## chalcopyrite CuBSe2 (I-42d)
r2SCAN+rVV10 results
magnetic moment per atom: 0.00 μB/atom

## Ba2LaN2Cl (Pc)
r2SCAN+rVV10 results
magnetic moment per atom: 0.00 μB/atom

## Pd2GaSi (Fm-3m)
PBEsol results
magnetic moment per atom: 0.00 μB/atom

## MgIr3Al2 (Cmmm)
r2SCAN results
magnetic moment per atom: 0.00 μB/atom

## TiIn3 (I4/mmm)
r2SCAN results
magnetic moment per atom: 0.00 μB/atom

## LiH2SeI (Pmma)
r2SCAN+rVV10 results
magnetic moment per atom: 0.00 μB/atom

## RuPdP4 (P21)
r2SCAN+rVV10 results
magnetic moment per atom: 0.00 μB/atom

## CsCd2AsI2 (P-4m2)
r2SCAN+rVV10 results
magnetic moment per atom: 0.00 μB/atom

## TaNbN2Cl2 (Pmm2)
r2SCAN+rVV10 results
magnetic moment per atom: 0.00 μB/atom

## TbMn2Si2 (I4/mmm)
r2SCAN results
remark: 4f moments left out
magnetic moment per atom: 0.00 μB/atom
expt.: saturation moment per atom 1.12 μB (ThCr2Si2 type, powder, 4.2 K, at 20 kOe, Faraday method)

## Mg4Al3Ge4 (C2/m)
PBEsol results
magnetic moment per atom: 0.00 μB/atom

## thorium nitride bromide (ThNBr) (P4/nmm)
r2SCAN results
magnetic moment per atom: 0.00 μB/atom